Simulation summary

r2SCAN meta-GGA predicts that a (100)-oriented ordered In0.4Ga0.6As0.4Sb0.6 surface (space group Imm2, orthorhombic) (d_slab = 4.3 Å) has a calculated smallest direct gap of 0.834 eV.

HSE06 hybrid DFT gives Sr2NbN3 (space group C2/c, monoclinic) a calculated smallest direct gap of 3.458 eV.